Computed values

Calculations on bilayer HgPSe3 with r2SCAN+rVV10 (remark: this method failed a lab check: work of separation) yield a separation work of 0.277 J m⁻².

With r2SCAN+rVV10, we obtain for Pt(110) on top of Co2MnSi(110) an interface separation energy of 4.70 J m⁻², a minimum atom–atom distance between film and substrate of 2.45 angstrom and a ΔΦ (Pt relative to Co2MnSi) of 0.644 eV.

With r2SCAN+rVV10, we obtain for NbSi2(0001) on top of KO(111) (remark: this method failed a lab check: work of separation) an interface separation energy of 1.89 J m⁻².

With r2SCAN+rVV10, we obtain for tetragonal YSi2(103) on top of CaMg2Sb2(0001) (remark: this method failed a lab check: work of separation) an interface separation energy of 0.762 J m⁻².

Calculations on P63/mmc WS2(0001) on P42/nmc HfO2(101) with r2SCAN+rVV10 yield an interface separation energy of 0.362 J m⁻², a minimum atom–atom distance between film and substrate of 2.97 angstrom and an interface dipole Δ of -0.0838 eV.

With r2SCAN+rVV10, we obtain for Sn(110) on top of Pt6Si5(001) an interface separation energy of 2.14 J m⁻², a minimum atom–atom distance between film and substrate of 2.64 angstrom and a ΔΦ (Sn relative to Pt6Si5) of -0.653 eV.

With r2SCAN+rVV10, we obtain for hexagonal MoTe2(0001) on top of BaGeO3(001) an interface separation energy of 0.318 J m⁻², a minimum atom–atom distance between film and substrate of 3.19 angstrom and an interface dipole Δ of 0.359 eV.

With r2SCAN+rVV10, we obtain for Fm-3m Pt(110) on P-3m1 CaZn2P2(0001) (remark: this method failed a lab check: work of separation) an interface separation energy of 2.74 J m⁻².